diamond cubic silicon, interstitial Cl atom | DD-RSH-CAM | dNN(Cl–Si) at q = +1: 2.10 angstrom